Computed values

3C-silicon carbide, substitutional lanthanum on the silicon site (La_Si), charge state -1, free-carrier scattering neglected, defect concentration 1 × 10²⁰ cm⁻³ by PBEsol (partly with r2SCAN force constants) + T-matrix and Boltzmann transport (remark: the same calculation in r2SCAN missed its lab check on dopants that give free carriers; the defect's scattering is probably a little low; may not be converged in the phonon mesh; from a small supercell, whose images affect the defect strongly) -> LTC at 300 K with a 20 nm boundary MFP 29.4 W m⁻¹ K⁻¹, LTC at 300 K with a 100 nm boundary MFP 63.5 W m⁻¹ K⁻¹, LTC at 300 K with a 1000 nm boundary MFP 95.9 W m⁻¹ K⁻¹
GaAs (gallium arsenide), substitutional germanium on the gallium site (Ge_Ga), charge state +1, free-carrier scattering neglected, defect concentration 1 × 10²⁰ cm⁻³ by PBEsol (partly with r2SCAN force constants) + T-matrix and Boltzmann transport (remark: the same calculation in r2SCAN missed its lab check on dopants that give free carriers) -> κ_lat at 300 K with the defects modeled as pure mass disorder 35.9 W m⁻¹ K⁻¹
Ge (germanium), hafnium at a substitutional site (Hf_Ge), uncharged, Hf shifted off its lattice site, akin to an interstitial next to a vacancy, 1E20 defects per cm³ by PBEsol (partly with r2SCAN force constants) + T-matrix and Boltzmann transport (remark: the same calculation in r2SCAN missed its lab check; rough, as its electronic state depends on the k-points; the host's gap nearly or wholly closes in this functional; rough, as an atom is too loosely held to be harmonic; sensitive to a small gap between the defect's levels) -> LTC at 300 K with a 20 nm boundary MFP 4.22 W m⁻¹ K⁻¹, LTC at 300 K with a 100 nm boundary MFP 6.22 W m⁻¹ K⁻¹, LTC at 300 K with a 1000 nm boundary MFP 7.59 W m⁻¹ K⁻¹
InP (indium phosphide), substitutional tellurium on the phosphorus site (Te_P), q = +1, without phonon-carrier scattering by r2SCAN + T-matrix and Boltzmann transport (remark: this method missed its lab check on dopants that give free carriers; the defect's scattering is probably a little low) -> lattice thermal conductivity κ_L (300 K, 1e17 defects/cm³) 63.7 W m⁻¹ K⁻¹, phononic thermal conductivity at 300 K with 1 × 10¹⁸ defects per cubic centimeter 59.9 W m⁻¹ K⁻¹, κ_ph (T = 300 K, n_def = 1 × 10¹⁹ cm⁻³) 45.1 W m⁻¹ K⁻¹, κ_latt(300 K) at a defect concentration of 1×10²⁰ cm⁻³ 25.5 W m⁻¹ K⁻¹, lattice thermal conductivity (LTC) with 1 × 10^21 defects/cm^3 at T = 300 K 11.2 W m⁻¹ K⁻¹
cubic diamond (carbon), vacant C lattice site, q = +2, without phonon-carrier scattering by PBEsol (partly with r2SCAN force constants) + T-matrix and Boltzmann transport (remark: the same calculation in r2SCAN missed its lab check on dopants that give free carriers; from a small supercell, whose images affect the defect strongly; a lower structure may have been missed; this charge state may not be the stable one) -> lattice thermal conductivity κ_L (300 K, 1e17 defects/cm³) 2300 W m⁻¹ K⁻¹, phononic thermal conductivity at 300 K with 1 × 10¹⁸ defects per cubic centimeter 2180 W m⁻¹ K⁻¹, κ_ph (T = 300 K, n_def = 1 × 10¹⁹ cm⁻³) 1540 W m⁻¹ K⁻¹, κ_latt(300 K) at a defect concentration of 1×10²⁰ cm⁻³ 642 W m⁻¹ K⁻¹, lattice thermal conductivity (LTC) with 1 × 10^21 defects/cm^3 at T = 300 K 222 W m⁻¹ K⁻¹
zinc-blende AlAs in F-43m, Sn on As's site, charge -1, no free-carrier scattering, 1e20 defects/cm³ by HSE06 (partly with r2SCAN force constants) + T-matrix and Boltzmann transport (remark: the same calculation in r2SCAN missed its lab check on dopants that give free carriers) -> κ_lat at 300 K with the defects modeled as pure mass disorder 62.3 W m⁻¹ K⁻¹
AlN (aluminum nitride), substitutional gold on the aluminum site (Au_Al), -2 charge state, 1 × 10²⁰ defects per cm³, excluding scattering by free carriers, isotropic average by HSE06 (partly with r2SCAN force constants) + T-matrix and Boltzmann transport (remark: the same calculation in r2SCAN missed its lab check on dopants that give free carriers; may not be converged in the phonon mesh; from a small supercell, whose images affect the defect strongly) -> κ_lat at 300 K with the defects modeled as pure mass disorder 119 W m⁻¹ K⁻¹
ZnO (zinc oxide), substitutional hafnium on the zinc site (Hf_Zn), +2 charge state, 1 × 10²⁰ defects per cm³, excluding scattering by free carriers, isotropic average by PBEsol (partly with r2SCAN force constants) + T-matrix and Boltzmann transport (remark: the same calculation in r2SCAN missed its lab check on dopants that give free carriers; the defect's scattering is probably a little low; the change in the bonds probably reaches beyond the atoms calculated) -> LTC at 300 K with the defect modelled solely by changes in interatomic force constants 30.6 W m⁻¹ K⁻¹
cassiterite (tin dioxide), substitutional tungsten on the tin site (W_Sn), +2 charge state, 1 × 10²⁰ defects per cm³, excluding scattering by free carriers, isotropic average by HSE06 (partly with r2SCAN force constants) + T-matrix and Boltzmann transport (remark: the same calculation in r2SCAN missed its lab check on dopants that give free carriers; the defect's scattering is probably a little low; the change in the bonds probably reaches beyond the atoms calculated) -> LTC at 300 K with a 20 nm boundary MFP 9.91 W m⁻¹ K⁻¹, LTC at 300 K with a 100 nm boundary MFP 16.8 W m⁻¹ K⁻¹, LTC at 300 K with a 1000 nm boundary MFP 25.2 W m⁻¹ K⁻¹
InAs (indium arsenide), substitutional titanium on the indium site (Ti_In), charge state +1, free-carrier scattering neglected, defect concentration 1 × 10²⁰ cm⁻³ by HSE06 (partly with r2SCAN force constants) + T-matrix and Boltzmann transport (remark: the same calculation in r2SCAN missed its lab check on dopants that give free carriers; the defect's scattering is probably a little low) -> LTC at 300 K with a 20 nm boundary MFP 2.90 W m⁻¹ K⁻¹, LTC at 300 K with a 100 nm boundary MFP 5.94 W m⁻¹ K⁻¹, LTC at 300 K with a 1000 nm boundary MFP 11.3 W m⁻¹ K⁻¹
alpha-gallium oxide, substitutional molybdenum on the gallium site (Mo_Ga), +3 charge state, 1 × 10²⁰ defects per cm³, excluding scattering by free carriers, isotropic average by r2SCAN + T-matrix and Boltzmann transport (remark: this method missed its lab check on dopants that give free carriers; the change in the bonds probably reaches beyond the atoms calculated) -> κ_lat at 300 K with the defects modeled as pure mass disorder 16.1 W m⁻¹ K⁻¹
GaN (gallium nitride), oxygen in an interstitial position (O_i), q = -2, w/o free-carrier scattering, directional avg. by PBEsol (partly with r2SCAN force constants) + T-matrix and Boltzmann transport (remark: the same calculation in r2SCAN missed its lab check on dopants that give free carriers; the defect's scattering is probably a little low) -> lattice thermal conductivity κ_L (300 K, 1e17 defects/cm³) 224 W m⁻¹ K⁻¹, phononic thermal conductivity at 300 K with 1 × 10¹⁸ defects per cubic centimeter 219 W m⁻¹ K⁻¹, κ_ph (T = 300 K, n_def = 1 × 10¹⁹ cm⁻³) 185 W m⁻¹ K⁻¹, κ_latt(300 K) at a defect concentration of 1×10²⁰ cm⁻³ 93.0 W m⁻¹ K⁻¹, lattice thermal conductivity (LTC) with 1 × 10^21 defects/cm^3 at T = 300 K 30.5 W m⁻¹ K⁻¹
cubic aluminum phosphide, substitutional boron on the aluminum site (B_Al), neutral charge state, defect density 1×10²⁰ cm⁻³ by PBEsol (partly with r2SCAN force constants) + T-matrix and Boltzmann transport (remark: the same calculation in r2SCAN missed its lab check) -> κ_lat at 300 K with the defects modeled as pure mass disorder 74.7 W m⁻¹ K⁻¹, LTC at 300 K with the defect modelled solely by changes in interatomic force constants 61.9 W m⁻¹ K⁻¹
zinc-blende Ge0.5Si0.5 in F-43m, substitutional calcium on the silicon site (Ca_Si), off-center calcium in the -2 charge state, ordered host model, no scattering by free electrons or holes by PBEsol (partly with r2SCAN force constants) + T-matrix and Boltzmann transport (remark: the same calculation in r2SCAN missed its lab check on dopants that give free carriers; from a small supercell, whose images affect the defect strongly; the real, disordered material conducts heat much less well; rough, as an atom is too loosely held to be harmonic) -> lattice thermal conductivity κ_L (300 K, 1e17 defects/cm³) 107 W m⁻¹ K⁻¹, phononic thermal conductivity at 300 K with 1 × 10¹⁸ defects per cubic centimeter 98.1 W m⁻¹ K⁻¹, κ_ph (T = 300 K, n_def = 1 × 10¹⁹ cm⁻³) 66.8 W m⁻¹ K⁻¹, κ_latt(300 K) at a defect concentration of 1×10²⁰ cm⁻³ 29.3 W m⁻¹ K⁻¹
ZnInGaO4 in R3m, ordered model, averaged over directions by HSE06 (partly with r2SCAN force constants) + Boltzmann transport (3- and 4-phonon scattering) (remark: not checked against measurements; the real, disordered material conducts heat much less well) -> lattice thermal conductivity at 300 K without isotope scattering 25.9 W m⁻¹ K⁻¹
beta-silicon nitride, substitutional oxygen on the nitrogen site (O_N), +1 charged defects on the threefold-axis N site (2c), 1×10^20 per cm³, phonon scattering by free carriers not included, mean over crystal directions by r2SCAN + T-matrix and Boltzmann transport (remark: this method missed its lab check on dopants that give free carriers; the defect's scattering is probably a little low; this method makes the pure crystal's conductivity far too high) -> LTC at 300 K with a 20 nm boundary MFP 23.5 W m⁻¹ K⁻¹, LTC at 300 K with a 100 nm boundary MFP 60.1 W m⁻¹ K⁻¹, LTC at 300 K with a 1000 nm boundary MFP 128 W m⁻¹ K⁻¹
MgO (magnesium oxide), substitutional platinum on the magnesium site (Pt_Mg), neutral defect with 2 unpaired electrons, concentration 1 × 10²⁰ cm⁻³ by HSE06 (partly with r2SCAN force constants) + T-matrix and Boltzmann transport (remark: the same calculation in r2SCAN missed its lab check; leaves out scattering by the defect's spin or reorientation) -> LTC at 300 K with a 20 nm boundary MFP 17.0 W m⁻¹ K⁻¹, LTC at 300 K with a 100 nm boundary MFP 25.5 W m⁻¹ K⁻¹, LTC at 300 K with a 1000 nm boundary MFP 31.8 W m⁻¹ K⁻¹
alpha-Al2O3 in R-3c, Li on Al's site, charge -2, no free-carrier scattering, 1e20 defects/cm³, averaged over directions by r2SCAN + T-matrix and Boltzmann transport (remark: this method missed its lab check on dopants that give free carriers; the defect's scattering is probably a little low) -> LTC at 300 K with the defect modelled solely by changes in interatomic force constants 33.0 W m⁻¹ K⁻¹
zinc-blende boron phosphide, copper in an interstitial position (Cu_i), charge state +1, free-carrier scattering neglected, defect concentration 1 × 10²⁰ cm⁻³ by r2SCAN + T-matrix and Boltzmann transport (remark: this method missed its lab check on dopants that give free carriers) -> LTC at 300 K with a 20 nm boundary MFP 29.4 W m⁻¹ K⁻¹, LTC at 300 K with a 100 nm boundary MFP 71.1 W m⁻¹ K⁻¹, LTC at 300 K with a 1000 nm boundary MFP 121 W m⁻¹ K⁻¹
BN in F-43m, Sb on B's site, neutral, 1e20 defects/cm³ by PBEsol (partly with r2SCAN force constants) + T-matrix and Boltzmann transport (remark: the same calculation in r2SCAN missed its lab check; from a small supercell, whose images affect the defect strongly) -> LTC at 300 K with a 20 nm boundary MFP 50.1 W m⁻¹ K⁻¹, LTC at 300 K with a 100 nm boundary MFP 102 W m⁻¹ K⁻¹, LTC at 300 K with a 1000 nm boundary MFP 150 W m⁻¹ K⁻¹
monoclinic hafnium oxide, substitutional sulfur on the oxygen site (S_O), threefold O site, neutral, S relaxed off the site, 1e20 defects/cm³, axes a < b < c by HSE06 (partly with r2SCAN force constants) + T-matrix and Boltzmann transport (remark: the same calculation in r2SCAN missed its lab check; the host's anharmonic force constants fit less well than usual) -> a-axis phonon thermal conductivity at 300 K 11.3 W m⁻¹ K⁻¹, b-axis lattice thermal conductivity κ_lat at 300 K 12.0 W m⁻¹ K⁻¹, κ_ph (⊥ ab, T = 300 K) 9.66 W m⁻¹ K⁻¹
GaP (gallium phosphide), substitutional hafnium on the gallium site (Hf_Ga), charge state +1, free-carrier scattering neglected, defect concentration 1 × 10²⁰ cm⁻³ by r2SCAN + T-matrix and Boltzmann transport (remark: this method missed its lab check on dopants that give free carriers) -> κ_lat at 300 K with the defects modeled as pure mass disorder 37.7 W m⁻¹ K⁻¹
bixbyite indium oxide in Ia-3, substitutional chlorine on the oxygen site (Cl_O), q = +1, without phonon-carrier scattering by PBEsol (partly with r2SCAN force constants) + T-matrix and Boltzmann transport (remark: the same calculation in r2SCAN missed its lab check on dopants that give free carriers; the defect's scattering is probably a little low) -> lattice thermal conductivity κ_L (300 K, 1e17 defects/cm³) 12.8 W m⁻¹ K⁻¹, phononic thermal conductivity at 300 K with 1 × 10¹⁸ defects per cubic centimeter 12.8 W m⁻¹ K⁻¹, κ_ph (T = 300 K, n_def = 1 × 10¹⁹ cm⁻³) 12.6 W m⁻¹ K⁻¹, κ_latt(300 K) at a defect concentration of 1×10²⁰ cm⁻³ 11.5 W m⁻¹ K⁻¹, lattice thermal conductivity (LTC) with 1 × 10^21 defects/cm^3 at T = 300 K 7.87 W m⁻¹ K⁻¹
Si (silicon), tin at a substitutional site (Sn_Si), charge state q = 0 by HSE06 (partly with r2SCAN force constants) + T-matrix and Boltzmann transport (remark: the same calculation in r2SCAN missed its lab check) -> lattice thermal conductivity κ_L (300 K, 1e17 defects/cm³) 173 W m⁻¹ K⁻¹, phononic thermal conductivity at 300 K with 1 × 10¹⁸ defects per cubic centimeter 166 W m⁻¹ K⁻¹, κ_ph (T = 300 K, n_def = 1 × 10¹⁹ cm⁻³) 139 W m⁻¹ K⁻¹, κ_latt(300 K) at a defect concentration of 1×10²⁰ cm⁻³ 78.9 W m⁻¹ K⁻¹, lattice thermal conductivity (LTC) with 1 × 10^21 defects/cm^3 at T = 300 K 27.1 W m⁻¹ K⁻¹
InN (indium nitride), substitutional phosphorus on the indium site (P_In), +2 charge state, 1 × 10²⁰ defects per cm³, excluding scattering by free carriers, isotropic average by HSE06 (partly with r2SCAN force constants) + T-matrix and Boltzmann transport (remark: the same calculation in r2SCAN missed its lab check on dopants that give free carriers; the defect's scattering is probably a little low) -> LTC at 300 K with a 20 nm boundary MFP 8.94 W m⁻¹ K⁻¹, LTC at 300 K with a 100 nm boundary MFP 18.2 W m⁻¹ K⁻¹, LTC at 300 K with a 1000 nm boundary MFP 35.2 W m⁻¹ K⁻¹